First-principles data

NbIr2 intermetallic in I4/mmm, tetragonal | PET-OMat-S (machine-learned potential) | cell volume per atom 16.1 Å^3/atom